When a C atom (in C11H13Hf; bonded to 3 H and Hf) of reacted HfCp2Me2 (split into C11H13Hf (on O) and CH3 (on Si)) on surface of dried amorphous SiO2, with exposed Si atoms under strain and 1.4 free OH per square nanometre (surface coverage 0.69 nm⁻²) is calculated with r2SCAN on r2SCAN+rVV10 geometries (remark: one small patch, and a learned potential made the glass; the surface is metastable, as it has a lower form; other products may be lower), the ground-state partial charge on C from Bader analysis is -0.39 e, the q_Bader(C) with the core hole (hole charge included) is -1.21 e and the screening electrons gained by the adsorbate with the core hole (Bader count, which overstates charge transfer) is 0.09.